When an isolated slab with 6 metal-atom layers built from bulk ferroelectric Pca21 ZrO2 in the (001) orientation (polar along c, 2 F⁻_ads (positive face) and 2 F_O (negative face) per 27 Å² surface cell, polarity labels refer to the as-cut slab) is calculated with r2SCAN+rVV10 (remark: not checked against measurements; the film left that phase as it relaxed, and what it became depends on the search), the mean cation–F bond length for 2-coordinate F on the positively polarized surface is 2.15 Å, the avg. Bader charge of F (CN = 2, +P surface) is -0.76 e, the mean cation–O bond length for 2-coordinate O on the positively polarized surface is 1.97 Å, the avg. Bader charge of O (CN = 2, +P surface) is -1.23 e, the mean cation–O bond length for 3-coordinate O on the positively polarized surface is 2.11 Å and the avg. Bader charge of O (CN = 3, +P surface) is -1.31 e. When a substrate-free HfO2 film 4 cation layers thick, cut parallel to the (001) plane of the tetragonal P42/nmc crystal (Miller indices refer to a 3.6 × 3.6 × 5.2 Å cell, 2 O per 25 Å² cell on each surface replaced by 2 F each) is calculated with r2SCAN+rVV10 (remark: not checked against measurements; the film left that phase as it relaxed, and what it became depends on the search), the mean d(M–F_2c) at the surface is 2.12 Å and the mean net Bader charge of surface F coordinated to 2 metal atoms is -0.73 e.